Simulation summary

ordered SnMoS2.5Se1.5 (No. 8) by r2SCAN+D3(BJ) -> lattice parameter a 12.98 Å, b-axis length 3.429 Å, lattice parameter c 12.28 Å
InCu3 (No. 194) by r2SCAN -> lattice parameter a 5.483 Å, lattice parameter c 4.273 Å, D_calc 9.119 g cm⁻³, ⟨dNN⟩ 2.600 Å, Cu–neighbour distance averaged over the 12 closest atoms 2.691 Å
rhombohedral AlLaO3 (No. 167), substitutional Mo on the Al site, substituted fraction x = 1/8 by r2SCAN -> lattice parameter a 5.431 Å, lattice parameter c 13.20 Å, ⟨d⟩ from the doped site to its 6 NNs 2.054 Å, volumetric strain based on volume per atom 3.031 %
Ti2Ba3S7 (No. 139), substitutional Cl on the S site (site 3 of 3), substituted fraction x = 1/14 by r2SCAN -> lattice parameter a 4.812 Å, lattice parameter c 25.30 Å, ⟨d⟩ from the doped site to its 2 NNs 2.551 Å, volumetric strain based on volume per atom 0.514 %
rock-salt SnSe, substitutional Ru on the Sn site, substituted fraction x = 1/16 by r2SCAN -> lattice parameter a 6.011 Å, ⟨d⟩ from the doped site to its 6 NNs 2.647 Å, volumetric strain based on volume per atom -0.547 %
Al3In3NP5 (No. 156), substitutional Si on the Al site (site 1 of 3), substituted fraction x = 1/9 by r2SCAN -> lattice parameter a 3.906 Å, lattice parameter c 19.28 Å, ⟨d⟩ from the doped site to its 4 NNs 2.294 Å, volumetric strain based on volume per atom -0.245 %
ZnCu2SiSe4 (No. 31), substitutional Ag on the Cu site, substituted fraction x = 1/8 by r2SCAN -> lattice parameter a 7.754 Å, b-axis length 6.829 Å, lattice parameter c 6.494 Å, ⟨d⟩ from the doped site to its 4 NNs 2.593 Å, volumetric strain based on volume per atom 1.711 %
NiHf4Ge4 (No. 12) by r2SCAN -> lattice parameter a 9.867 Å, b-axis length 3.753 Å, lattice parameter c 8.850 Å, D_calc 11.44 g cm⁻³, ⟨dNN⟩ 2.563 Å, lattice angle β of the conventional cell 109.7 degrees
Fe3Si (Fm-3m), Mn substituting for Fe (next to 4 Fe and 4 Si), 4.17% Mn by PBEsol (remark: doubtful) -> lattice parameter a 5.523 Å, ⟨d⟩ from the doped site to its 8 NNs 2.417 Å, volumetric strain based on volume per atom -0.320 %
ZnCu2SiSSe3 (No. 1) by r2SCAN -> lattice parameter a 5.444 Å, b-axis length 5.444 Å, lattice parameter c 6.657 Å
Ti4Co5Ag (P4/mmm) by r2SCAN -> lattice parameter a 2.993 Å, lattice parameter c 14.50 Å, D_calc 7.594 g cm⁻³, ⟨dNN⟩ 2.500 Å, smallest interatomic separation 2.406 Å
Al3CuNiPt (No. 156) by r2SCAN -> lattice parameter a 4.187 Å, lattice parameter c 5.155 Å
Fe7InN2 (Fm-3m), Zn substituting for In, 1 in 4 by r2SCAN -> lattice parameter a 7.668 Å, ⟨d⟩ from the doped site to its 12 NNs 2.673 Å, volumetric strain based on volume per atom -0.867 %
Sc2CS (No. 166) by r2SCAN -> lattice parameter a 3.458 Å, lattice parameter c 17.77 Å, D_calc 3.627 g cm⁻³, ⟨dNN⟩ 2.419 Å, Sc–neighbour distance averaged over the 6 closest atoms 2.494 Å
AlNiTa4 (No. 124) by r2SCAN -> lattice parameter a 6.291 Å, lattice parameter c 4.956 Å
Pd6Y2B (No. 225), substitutional Zn on the Pd site, substituted fraction x = 1/24 by r2SCAN -> lattice parameter a 8.360 Å, ⟨dNN⟩ at the dopant site 2.211 Å, volumetric strain based on volume per atom 0.256 %